First-principles data

[r²SCAN + SOC] MgNb2O6 (magnesium niobium oxide) (space group C2/m, #12), positive charge carriers (holes): absolute Seebeck coefficient S(T = 300 K) at doping level N = 1e+18 cm⁻³ = 754 μV K⁻¹, absolute Seebeck coefficient S(T = 300 K) at doping level N = 1e+19 cm⁻³ = 556 μV K⁻¹, absolute Seebeck coefficient S(T = 300 K) at doping level N = 1e+20 cm⁻³ = 359 μV K⁻¹, absolute Seebeck coefficient S(T = 300 K) at doping level N = 1e+21 cm⁻³ = 174 μV K⁻¹
[DFT (r2SCAN)] Ti2Nb3Ru intermetallic (space group P6_3/mmc, #194): atomic volume = 17.8 Å^3/atom
[DFT (r2SCAN)] Al1 Cu2 In1 S2 Se2 (space group C2, #5): strongest infrared line wavenumber = 410 cm-1, highest infrared intensity among the vibrational modes = 445 km/mol, infrared intensity sum = 1936 km/mol, highest polar longitudinal optical phonon frequency = 432 cm-1
[r²SCAN+rVV10 and r²SCAN] K2S2 (potassium sulfide) (space group P-62m, #189): largest squared electromechanical coupling factor for thickness-shear vibration = 0.6 %, maximum e_31,f = 0.07 C/m2, maximum energy harvesting figure of merit = 0.12 GPa